An Al atom (in AlCl; bonded to Cl, and to 3 O of the surface) of the adsorbed product of the step O-H* + O-AlMeCl* → (O)2AlCl* + CH4 (earlier: AlMe2Cl monomer binds at O-H and loses Me as CH4) on (0001)-oriented α-Al₂O₃ with its surface hydroxylated to 15.3 bridging OH per nm² (coverage = 0.73/nm2) was studied in PBEsol ΔSCF on r2SCAN+rVV10 geometries (remark: not checked against measurements; the product may have lower forms), where its Al 2p3/2 photoelectron binding-energy shift ΔEb, taking Al bonded to 2 C and Cl in gaseous AlCl(CH3)2 as zero equals -2.51 eV.